Simulation summary

orthorhombic Al4Cu2Co (Cmmm) was studied in rSCAN, where its density of electronic states g(E) within roughly 0.2 eV on either side of the Fermi level equals 0.274 states/eV per atom. Within optB88-vdW, hexagonal WV2CrN4 (P-6m2) (uniaxial [0001] strain of -1.5%) is found to have a density of electronic states g(E) within roughly 0.2 eV on either side of the Fermi level of 0.555 states/eV per atom. Within PBEsol, trigonal Ga7In2 (P-31m) (remark: doubtful) is found to have a density of electronic states g(E) within roughly 0.2 eV on either side of the Fermi level of 0.332 states/eV per atom. Within LDA, monoclinic Ag2RuLa4 (C2/m) (at a pressure of 6 GPa) is found to have a density of electronic states g(E) within roughly 0.2 eV on either side of the Fermi level of 0.794 states/eV per atom. Within LDA, cubic Ag7Ir (Fm-3m) is found to have a density of electronic states g(E) within roughly 0.2 eV on either side of the Fermi level of 0.407 states/eV per atom. hexagonal Ga2Ni4YLa (P-6m2) (+1.2% (0001) biaxial strain) was studied in PBEsol, where its density of electronic states g(E) within roughly 0.2 eV on either side of the Fermi level equals 0.613 states/eV per atom, its strain energy equals 3.061 meV per atom and its average of the two in-plane principal stresses (tension taken as positive) equals 2.592 GPa. tetragonal Ni6FeW (P4/mmm) was studied in LDA, where its density of electronic states g(E) within roughly 0.2 eV on either side of the Fermi level equals 1.246 states/eV per atom, its spin polarization around the Fermi energy equals -43.21 % and its maximum spin magnetic moment on a single atom equals 2.850 μ_B. Within N12, hexagonal InAgZr (P-62m) is found to have a density of electronic states g(E) within roughly 0.2 eV on either side of the Fermi level of 0.638 states/eV per atom.